At the LDA on r2SCAN+rVV10 geometries level, a free-standing (100) film of 6 cation layers cut from polar orthorhombic (Pca21) Hf0.5Zr0.5O2 (polar axis c, Hf and Zr in alternate planes, 1×2 cell, bare, doped with 2 Sc for Hf and 1 O vacancy per 51 Å² cell, dopants in the second cation layer at the face with the lower vacuum level before doping) (remark: not checked against measurements; the doped film is only metastable) shows a solution energy (taking up bixbyite Sc2O3 and giving off monoclinic HfO2) of 0.409 eV per Sc and a change on doping in the vacuum-level step (face with the higher vacuum level before doping minus face with the lower vacuum level before doping) of 0.19 eV.